Calculated properties

At the r²SCAN+rVV10 level, neutral copper at an interstitial site in monoclinic Lu2GeSiO7 (space group Cm) (33-atom supercell) shows a computed electronic gap between occupied and empty levels of 0.632 eV.
According to vdW-DF3-opt1, bromine incorporated on the sulfur sublattice in monoclinic SnGeSSe3 (space group P21/m) (1 of 4 replaced) has a computed electronic gap between occupied and empty levels of 0.000 eV.
According to GFN1-xTB (tight binding), tin incorporated on the zirconium sublattice (site 1 of 3) in trigonal Zr3SSe5 (space group P3m1) (1 of 12 replaced) (remark: doubtful: it relaxed to a cell whose proportions differ from the given one's by over 8%) has a computed electronic gap between occupied and empty levels of 0.155 eV.
According to HSE06, scandium incorporated on the magnesium sublattice in monoclinic CsK3Mg2Pb2 (space group Pm) (1 of 8 replaced) (remark: doubtful) has a computed electronic gap between occupied and empty levels of 0.000 eV.